We ran r²SCAN on tetragonal Ti2Ru3RhAl2 (space group P4/mmm, #123) (biaxially strained by -1% in the (001) plane) and found that its strain component in the direction normal to (001) is 0.680 %.
We ran vdW-DF on Sn2CGe (space group P3m1) and found that its V/N is 24.5 Å³ per atom.
We ran GGA-PBEsol on orthorhombic Nb2SiS (space group Imm2, #44) (keeping the Nb2GeS lattice) and found that its mean nearest-neighbour distance is 2.532 angstrom and its mean Si-site bond distance (CN = 6) is 2.581 angstrom.
When TiW2CN2 (space group P-6m2) is calculated with PET-OMat-S (machine-learned potential), the minimum optical phonon frequency ω_min at the Γ point (imaginary modes negative) is 139.9 cm⁻¹.